Crystal  Space group  Theory  Result
SrCaSi2  Amm2  r2SCAN  Ca quadrupolar coupling magnitude 1.01 MHz; position of the highest-frequency peak in the calcium NQR spectrum 0.206 MHz
Ca$_6$V$_2$N$_6$H  R$\bar{3}$, #148  r2SCAN  V quadrupolar coupling magnitude 7.93 MHz; position of the highest-frequency peak in the vanadium NQR spectrum 1.66 MHz; zz component of the N electric-field-gradient tensor in its principal axis system 3.06 ×10²¹ V/m²; quadrupole asymmetry parameter for nitrogen 0.74; N quadrupolar coupling magnitude 1.51 MHz; position of the highest-frequency peak in the nitrogen NQR spectrum 1.41 MHz
InSb2S4I  C2/m  r2SCAN+rVV10  Sb quadrupolar coupling magnitude 191 MHz; position of the highest-frequency peak in the antimony NQR spectrum 54.9 MHz; zz component of the I electric-field-gradient tensor in its principal axis system 26.2 ×10²¹ V/m²; quadrupole asymmetry parameter for iodine 0.51; I quadrupolar coupling magnitude 435 MHz; position of the highest-frequency peak in the iodine NQR spectrum 125 MHz
Ca$_2$RuGa$_3$  P6$_3$/mmc, #194  r2SCAN  Ru quadrupolar coupling magnitude 52.0 MHz; position of the highest-frequency peak in the ruthenium NQR spectrum 15.6 MHz; zz component of the Ga electric-field-gradient tensor in its principal axis system -11.1 ×10²¹ V/m²; quadrupole asymmetry parameter for gallium 0.27; Ga quadrupolar coupling magnitude 45.9 MHz; position of the highest-frequency peak in the gallium NQR spectrum 23.2 MHz